Simulation summary

When the (100) surface of Ag5Te4 (I4/m) is calculated with r²SCAN+rVV10, the surface formation energy is 0.45 J m-2.